DFT results

Formula & Space group & System & Theory & Remark & Result \\
\hline
interstitial F at the (111) twin boundary in MnP-type NiSi & - & 0.88 solute atoms per nm² & GGA-PBEsol & not checked against measurements & most-stable-site segregation energy, bulk NiSi same-site reference, negative when bound -1.85 eV \\
F2 on an otherwise clean Al(111) surface & - & coverage 0.91 per nm², reacted: split into 2 × F (on Al), 1 F-F bond opened & r²SCAN+rVV10 & some Bader basins are ill defined & Bader net charge of the original adsorbate -1.82 e \\
amorphous HfO2 on amorphous In3GaZn2O8 & - & O atom (bonded to 2 Zn at 1.99 to 2.04 Å, 1 Hf at 2.12 Å and 1 In at 2.22 Å; 2.8 Å from the defect's centre; 1.1 Å into the amorphous In3GaZn2O8 from the interface) at an O vacancy with added NH (charge 0; 0.1 Å into the amorphous In3GaZn2O8 from the interface) in a stack & HSE06 & one small model of the interface; a lower structure may be missing & ground-state O partial charge from intrinsic atomic orbitals -1.06 e \\
Si & Fd-3m & interstitial V at the full screw dislocation core, Burgers vector 1/2⟨110⟩, line along ⟨110⟩, core structure: glide set, reconstructed with a double period, one defect per 15.4 Å of line & r²SCAN & not checked against measurements & charge transition level ε(+1/0) at the dislocation core, relative to the bulk VBM 0.29 eV; Fermi level above the bulk VBM at which the defect in the bulk changes between charge states +2 and +1 0.21 eV; Fermi level above the bulk VBM at which the defect in the bulk changes between charge states +1 and 0 0.57 eV \\
amorphous oxide of Ga and Zn in the atomic ratio 2:1 & - & O atom (bonded to 2 Ga; 2.93 Å from the defect) at an O vacancy (charge 0; the missing O was bonded to 3 Ga; nearest metals Ga at 1.4 Å, Ga at 1.6 Å, Ga at 2.0 Å, Zn at 3.4 Å and Ga at 3.5 Å) & r²SCAN & such values missed their lab check; a learned potential made the glass & ¹⁷O quadrupole coupling C_Q (eQV_zz/h) -6.11 MHz; asymmetry parameter of the nuclear quadrupole interaction 0.42 \\
clean w-ZnO(10-10) & - & reaction TiCl3* → TiCl2* + Cl* (further dissociation; following TiCl4 → TiCl3* + Cl*; the grafted Ti is bonded to two O of the surface), 1.34 nm² surface cell & RPBE//r²SCAN+rVV10 & not checked against measurements & reaction barrier 0.32 eV; activation energy for the back reaction 0.90 eV \\
V_O + H near the interface of a-ZrO2 on a-SiO2 & - & 0.3 Å into the a-ZrO2 from interface 1 & HSE06 & one site in one model; includes a wider rearrangement of the stack; its depth differs with its charge; not checked against measurements & Eb(H) at constant q = -1 (vs. free H atom, Eb > 0 means bound) 3.23 eV; Eb(H) at EF = EC of a-ZrO2 (vs. free H atom, Eb > 0 means bound) 2.93 eV \\
Al8SbAs7 & F-43m & Sn on As's site, an ordered alloy, on the 24g site with 4 Al neighbours at a mean 2.47 Å & r²SCAN & - & Bader charge of the Sn atom in charge state 0 -1.73 e; Bader charge of the Sn atom in charge state -1 -2.10 e \\